r2SCAN predicts that pyrite-type SiN₂ has a net moment of 0.0 μB/atom.
r2SCAN predicts that orthorhombic EuPtGa (space group Pnma) has a net moment of 0.0 μB/atom.
r2SCAN gives PuNi3-type YIr₃ a net moment of 0.0 μB/atom.
r2SCAN predicts that monoclinic Mg₂Cd₂TeSe₃ (space group C2) has a net moment of 0.0 μB/atom.
r2SCAN gives Nd2Mn3Cu9As7 (space group P-6) (remark: 4f moments left out; the magnetic order is undecided) a net moment of 0.2 μB/atom.
r2SCAN predicts that orthorhombic ErNiO₃ (remark: 4f moments left out) has a net moment of 0.2 μB/atom.
r2SCAN gives tetragonal SrTi₂Nb₂O₆ (space group P4/mmm) a net moment of 0.0 μB/atom.
r2SCAN+rVV10 predicts that tetragonal Cd₅OS₄ (space group I-4m2) has a net moment of 0.0 μB/atom.